According to PBE, TiHfGe2Si2 in F222, no. 22 (1/1 SL) has a mean distance from Hf to its 10 nearest neighbours of 2.805 Å.
According to LDA+SOC, an atomically thin sheet of GaS (bilayer, 180° twist, S on top of S) has an electron affinity of 4.13 eV.
At the PBE level, In3Mg3Ge2 in Pm, no. 6 shows a density of states within about 0.4 eV of the Fermi level of 0.380 states/eV per atom.
According to MACE-MPA-0 (machine-learned potential), Ta3Ti in Cmmm has a volume of 17.9 Å³ per atom.
According to PBE, Co2GeSi in P21/m has a density of 7.282 g/cm³, a mean distance to the nearest neighbour of 2.304 Å, a lattice constant a of 5.362 Å, a lattice constant b of 3.051 Å, a lattice constant c of 6.094 Å and a β of the conventional cell of 90.15 °.
According to HSE06@PBE, an atomically thin sheet of Ga2TeSe (remark: doubtful) has an ionization energy of 5.43 eV.
At the PET-OMAD-S (machine-learned potential) level, H-phase AlTi2C shows a formation energy of -0.76 eV per atom.
According to MACE-MPA-0 (machine-learned potential), GaAlPAs in Pmm2, no. 25 (3/3 SL) has a volume of 22.1 Å³ per atom.